## bare W(100) surface, one impact of a neutral 25 eV He atom, perpendicular impact on a slab at 0 K, lateral offsets of 0.70 Å from an uppermost W and 1.64 Å from W lying 1.5 Å below the top, depth positive below the highest host atom
r2SCAN molecular dynamics results
remark: one trajectory, not a mean
slab kinetic energy at 77.2 fs: 0.45 eV

## bare Pt(111) surface, one impact of a neutral 6.8 eV Xe atom, 45° off normal, 0 K slab, initial line of flight 1.08 and 1.87 Å from two Pt atoms of the top layer, depth z positive into the slab from the outermost host atom
r2SCAN molecular dynamics results
remark: one trajectory, not a mean
slab kinetic energy at 369.2 fs: 1.46 eV

## bare Si(100), with buckled dimers (p(2×2)), one impact of a neutral 75 eV Ar atom, incident along the normal, aimed at a point 0.1 Å from the highest Si atom, on a line that passes 0.10 Å from Si at the top and 1.82 Å from Si 1.4 Å below the top, slab at 0 K, depths below the host's highest atom, negative above it
r2SCAN molecular dynamics results
remark: one trajectory, not a mean
slab kinetic energy at 0.7 fs: 0.00 eV
slab kinetic energy at 4.1 fs: 0.00 eV
slab kinetic energy at 7.5 fs: 0.01 eV
slab kinetic energy at 11 fs: 0.11 eV
slab kinetic energy at 14.7 fs: 5.50 eV
slab kinetic energy at 16.4 fs: 24.39 eV